Calculated properties

BEEF-vdW predicts that P2Sc4Se3 (space group C2/m) has a formation energy of -1.5 eV/atom.
r²SCAN gives IrMgRhZr (space group P-42m) a calculated band gap of 0.0 eV.
GGA-PBEsol predicts that Co2Si3V (space group R3m) has a volume of 13 Å³/atom.
GGA-PBEsol gives ordered Mg0.5Cd0.5S0.75Se0.25 (space group Pmm2) a formation energy of -1.0 eV/atom.